DFT results

Si(100)-(2×1), with one H on each dimer atom, band of the bend of CH bonded to two C and Ru (the 5th highest in wavenumber of 6 such; 2 modes per cell) at the reacting site after the step Si-H* + RuCp2 → Si-Ru(C5H5)* + CpH, 1.2 nm² cell by rev-vdW-DF2 (remark: the product may have lower forms) => harmonic wavenumber (intensity-weighted mean) 879 cm-1
α-cristobalite SiO<sub>2</sub>(101) surface with 4.9 single silanol groups per nm², loss peak (mostly the O-H stretch of weakly hydrogen-bonded OH bonded to Si) in the infrared difference spectrum (after less before, reacting groups only, field normal to the surface, 20 cm-1 line width) of the step O-H* + SiMe2(NMe2)2 → O-SiMe(NMe2)2* + CH4, 1.6 nm² cell by r2SCAN+rVV10 (remark: such values missed their lab check in r2SCAN+rVV10; the product may have lower forms) => harmonic wavenumber 3697 cm-1